Simulation summary

| Crystal | Space group | Case | Functional | Result | experimental value |
|---|---|---|---|---|---|
| Cl1 Li2 Rb1 Se1 | I4mm | - | vdW-DF2 | lowest optical phonon frequency at Γ (imaginary shown as negative) 68.49 cm-1 | - |
| Cu2 S1 Te2 Zr1 | C2/m | - | PET-OMat-S (machine-learned potential) | lowest optical phonon frequency at Γ (imaginary shown as negative) 43.87 cm-1; isotropic average of the lattice thermal conductivity tensor at 300 K 2.396 W/m·K; lattice thermal conductivity (κ_xx + κ_yy + κ_zz)/3 at 300 K with one isotope per element 2.409 W/m·K | - |
| monoclinic HfO2 | - | uniaxially strained by +1% along [001] | DFT (PBEsol) | lowest optical phonon frequency at Γ (imaginary shown as negative) 110.2 cm-1; isotropic average of the lattice thermal conductivity tensor at 300 K 12.14 W/m·K; lattice thermal conductivity (κ_xx + κ_yy + κ_zz)/3 at 300 K with one isotope per element 12.18 W/m·K | unstrained HfO2 (monoclinic, P21/c): thermal conductivity 1.14 W/(m K) |
| MgNi | P4/mmm | - | DFT (PBEsol) | lowest optical phonon frequency at Γ (imaginary shown as negative) 274.0 cm-1 | - |
| YScGa2N4 | C2/m | - | r2SCAN+D3(BJ)-ATM | lowest optical phonon frequency at Γ (imaginary shown as negative) 121.5 cm-1; one-third of the trace of the high-frequency dielectric tensor 7.925; direction-averaged n(0) 2.815 | - |
| ordered AlAs0.8Sb0.2 | Imm2 | - | GFN1-xTB (tight binding) | lowest optical phonon frequency at Γ (imaginary shown as negative) -28.32 cm-1 | - |
| Mo1 P2 Ti1 | P-3m1 | - | HSE06 hybrid DFT | lowest optical phonon frequency at Γ (imaginary shown as negative) 229.9 cm-1 | - |
| Be1 O4 Zn3 | I-42m | external pressure of 2.5 GPa | HSE06 hybrid DFT | lowest optical phonon frequency at Γ (imaginary shown as negative) 151.8 cm-1 | - |
| Al5 N2 P3 | R3m | - | HSE03 | lowest optical phonon frequency at Γ (imaginary shown as negative) 77.71 cm-1 | - |
| ordered Ga0.75Al0.25As0.5Sb0.5 | Pmm2 | - | DFT (PBEsol) | lowest optical phonon frequency at Γ (imaginary shown as negative) 49.33 cm-1; isotropic average of the lattice thermal conductivity tensor at 300 K 21.24 W/m·K; lattice thermal conductivity (κ_xx + κ_yy + κ_zz)/3 at 300 K with one isotope per element 21.57 W/m·K | - |
| Au3 Cr1 | Pm-3m | with the lattice vectors of CrIr3 | SevenNet-l3i5 (machine-learned potential) | lowest optical phonon frequency at Γ (imaginary shown as negative) 116.1 cm-1 | - |
| B1 HfC | - | +1.5% strain along [110], no Poisson relaxation | HSE06 hybrid DFT | lowest optical phonon frequency at Γ (imaginary shown as negative) 395.1 cm-1 | - |
| orthorhombic WSnO4 | - | +0.75% biaxial strain parallel to (100) | HSE06 hybrid DFT | lowest optical phonon frequency at Γ (imaginary shown as negative) -35.28 cm-1 | - |
| ordered Sn0.25Si0.75 | Pmmn | -2.25% (010) biaxial strain, out-of-plane dimension fixed | r2SCAN meta-GGA | lowest optical phonon frequency at Γ (imaginary shown as negative) 72.94 cm-1 | - |
| F4 Na2 O2 W1 | C2/m | - | r2SCAN meta-GGA | lowest optical phonon frequency at Γ (imaginary shown as negative) -110.0 cm-1; one-third of the trace of the high-frequency dielectric tensor 2.307; direction-averaged n(0) 1.519 | - |
| Ba2 Cu2 Mn1 O2 Se2 | I4/mmm | - | r2SCAN meta-GGA | lowest optical phonon frequency at Γ (imaginary shown as negative) 20.28 cm-1 | - |
| HgScAu2Si2 | P-6m2 | - | DFT (PBEsol) | lowest optical phonon frequency at Γ (imaginary shown as negative) 71.41 cm-1 | - |
| Zn5S4Te | R3m | at 1.5 GPa | HSE06 hybrid DFT | lowest optical phonon frequency at Γ (imaginary shown as negative) 37.38 cm-1 | - |
| Hg1 Ni1 | Pm-3m | -2.25% (001) biaxial strain, out-of-plane dimension fixed | r2SCAN meta-GGA | lowest optical phonon frequency at Γ (imaginary shown as negative) 195.7 cm-1 | - |
| Co2 Ge2 Y1 | I4/mmm | -1.5% biaxial strain parallel to (001) | BEEF-vdW | lowest optical phonon frequency at Γ (imaginary shown as negative) 140.7 cm-1 | - |
| 4H-Ge | P6_3/mmc | uniaxially strained by -1.6% along [11-20] | r2SCAN meta-GGA | lowest optical phonon frequency at Γ (imaginary shown as negative) 51.36 cm-1 | - |
| Be2Si2P3As | C2 | - | N12 | lowest optical phonon frequency at Γ (imaginary shown as negative) 166.0 cm-1 | - |
| NiAs-type NbS | P6_3/mmc | - | DFT (PBEsol) | lowest optical phonon frequency at Γ (imaginary shown as negative) 154.7 cm-1 | - |
| Cl1 Ge1 H3 | Cmc2_1 | external pressure of 3 GPa | rVV10 | lowest optical phonon frequency at Γ (imaginary shown as negative) 60.91 cm-1 | - |
| MgGeP2 | I-42d | - | vdW-DF | lowest optical phonon frequency at Γ (imaginary shown as negative) 111.1 cm-1 | - |
| Ba1 Fe1 P2 Rh1 | I-4m2 | - | HSE06 hybrid DFT | lowest optical phonon frequency at Γ (imaginary shown as negative) 87.00 cm-1 | - |
| cuprite (Cu2O) | - | external pressure of 4 GPa | r2SCAN meta-GGA | lowest optical phonon frequency at Γ (imaginary shown as negative) 68.87 cm-1 | - |
| Au1 Cu2 Pd1 Pt1 | Cm | external pressure of 5 GPa | DFT (PBEsol) | lowest optical phonon frequency at Γ (imaginary shown as negative) 105.9 cm-1 | - |
| BaPtZn3 | I4mm | - | DFT (PBEsol) | lowest optical phonon frequency at Γ (imaginary shown as negative) 62.80 cm-1 | - |
| La2 Mg1 O6 Zr1 | C2/m | - | MACE-MPA-0 (machine-learned potential) | lowest optical phonon frequency at Γ (imaginary shown as negative) 36.81 cm-1 | - |
| Ir3In2Al | P4/mmm | +1.2% biaxial strain in the (001) plane | HSE06 hybrid DFT | lowest optical phonon frequency at Γ (imaginary shown as negative) 64.57 cm-1 | - |
| ordered In0.25Al0.75P0.5As0.5 | P-4m2 | uniaxially strained by +2% along [110] | DFT (PBEsol) | lowest optical phonon frequency at Γ (imaginary shown as negative) 56.41 cm-1; isotropic average of the lattice thermal conductivity tensor at 300 K 16.26 W/m·K; lattice thermal conductivity κ_⊥ (normal to c) at 300 K 19.58 W/m·K; c-axis component of the lattice thermal conductivity tensor at 300 K 9.617 W/m·K; lattice thermal conductivity (κ_xx + κ_yy + κ_zz)/3 at 300 K with one isotope per element 16.27 W/m·K | - |